DFT results

O at an interstitial site in amorphous In-Ga-Zn oxide (In:Ga:Zn = 3:1:2 at. ratio) (charge 0, as a peroxide ion, with O bonded to Zn at 1.99 Å, In at 2.29 Å, In at 2.36 Å, and O bonded to In at 2.15 Å, In at 2.48 Å) was studied in DFT-r2SCAN (remark: a learned potential made the glass), where its length of the O-O bond equals 1.489 Å, its maximum harmonic wavenumber ν̃_max of the defect atoms, host held fixed equals 847 cm⁻¹ and its average Bader effective charge of the O in question equals -0.71 e.